First-principles data

## Rb2SiSb2 in Ibam, +1% biaxial strain in the (010) plane, other dimensions held
HSE06 results
average nearest-neighbor distance: 3.058 Å
shortest Si nearest-neighbour distance: 2.612 Å
longest Si–neighbour distance in the first coordination sphere: 2.612 Å

## RuCoSi in P4/nmm, +3% biaxial strain in the (001) plane, other dimensions held
PBEsol results
average nearest-neighbor distance: 2.343 Å
shortest Co nearest-neighbour distance: 2.335 Å
longest Co–neighbour distance in the first coordination sphere: 2.673 Å